Simulation summary

| Compound | Space group | Theory | Result |
|---|---|---|---|
| zircon-type CaCrO4 | - | PET-OMAD-S (machine-learned potential) | elastic stiffness coefficient c44 32.26 GPa; Voigt-Reuss-Hill Poisson ratio ν_VRH 0.317; polycrystalline longitudinal elastic wave velocity vl 6.036 km s⁻¹; polycrystalline transverse sound velocity 3.126 km s⁻¹; Debye temperature ΘD from the average sound velocity 437.7 K |
| HgZnSe2 | P63mc | Stillinger-Weber (force field) | elastic stiffness coefficient c44 17.42 GPa; Voigt-Reuss-Hill Poisson ratio ν_VRH 0.331; polycrystalline longitudinal elastic wave velocity vl 3.574 km s⁻¹; polycrystalline transverse sound velocity 1.798 km s⁻¹; Debye temperature ΘD from the average sound velocity 204.5 K |
| CaMg3 | P63/mmc | PET-OMAD-S (machine-learned potential) | elastic stiffness coefficient c44 13.24 GPa; Voigt-Reuss-Hill Poisson ratio ν_VRH 0.299; polycrystalline longitudinal elastic wave velocity vl 5.142 km s⁻¹; polycrystalline transverse sound velocity 2.755 km s⁻¹; Debye temperature ΘD from the average sound velocity 309.2 K |
| CsIn2ClBr2 | I4/mmm | DFT-PBEsol | elastic stiffness coefficient c44 0.14 GPa |
| CoGaGe | F-43m | hybrid DFT (HSE06) | elastic stiffness coefficient c44 47.95 GPa; Voigt-Reuss-Hill Poisson ratio ν_VRH 0.360; polycrystalline longitudinal elastic wave velocity vl 5.126 km s⁻¹; polycrystalline transverse sound velocity 2.397 km s⁻¹; Debye temperature ΘD from the average sound velocity 330.1 K |
| WNi2 | P6/mmm | MACE-MPA-0 (machine-learned potential) | elastic stiffness coefficient c44 65.94 GPa; Voigt-Reuss-Hill Poisson ratio ν_VRH 0.337; polycrystalline longitudinal elastic wave velocity vl 5.441 km s⁻¹; polycrystalline transverse sound velocity 2.699 km s⁻¹; Debye temperature ΘD from the average sound velocity 389.9 K |
| Y2RuSi | P4/mmm | MACE-MPA-0 (machine-learned potential) | elastic stiffness coefficient c44 38.62 GPa; Voigt-Reuss-Hill Poisson ratio ν_VRH 0.353; polycrystalline longitudinal elastic wave velocity vl 4.600 km s⁻¹; polycrystalline transverse sound velocity 2.194 km s⁻¹; Debye temperature ΘD from the average sound velocity 266.8 K |
| CaRh3SnGe | P-6m2 | PET-OMat-S (machine-learned potential) | elastic stiffness coefficient c44 64.15 GPa; Voigt-Reuss-Hill Poisson ratio ν_VRH 0.304; polycrystalline longitudinal elastic wave velocity vl 4.881 km s⁻¹; polycrystalline transverse sound velocity 2.590 km s⁻¹; Debye temperature ΘD from the average sound velocity 322.8 K |